crystal; symmetry; theory; result
Ca2RhAg; P4/mmm; r2SCAN; "ε′(633 nm) -12; imaginary part of the dielectric constant at a wavelength of 633 nm 9.5"
ScTiIrGa; P4mm, No. 99; r2SCAN; "mean Bader basin volume V_Bader of Sc 11.1 Å^3; mean Bader basin volume V_Bader of Ti 9.9 Å^3; mean Bader basin volume V_Bader of Ir 24.3 Å^3; mean Bader basin volume V_Bader of Ga 21.1 Å^3"
LaVF5; C2/c, No. 15; r2SCAN+U; "B/G ratio 3.15; longitudinal sound velocity 5.37 km s⁻¹; sound velocity vT (shear mode) 2.54 km s⁻¹; average acoustic velocity 2.85 km s⁻¹; θD 332 K; minimum lattice thermal conductivity κ_min 0.88 W/mK"
CsPbGaF6; P312; r2SCAN; "mean Bader basin volume V_Bader of Cs 38.4 Å^3; mean Bader basin volume V_Bader of Pb 23.8 Å^3; mean Bader basin volume V_Bader of Ga 6.5 Å^3; mean Bader basin volume V_Bader of F 16.9 Å^3"
Ba2InRhO6; Fm-3m, No. 225; r2SCAN; "plasma energy ħω_p 1.10 eV; square root of the mean-square Fermi velocity 1.40 ×10⁵ m/s; ρλ 65.3 ×10⁻¹⁶ Ω m²; transport spin polarization Pt -100 %"
Li3Mn2NpSe6; C2/m, No. 12; r2SCAN; DOS(EF) (with SOC) 0.43 per eV per atom
La2CoInO6; P21/c, No. 14; r2SCAN+U; me* 1.40 m_0
C8H28Cl8N4O2Sn; P-1, No. 2; HSE06; "computed direct gap Eg^dir 4.57 eV; computed energy gap including spin-orbit interaction 4.52 eV; computed Eg^dir (with SOC) 4.56 eV"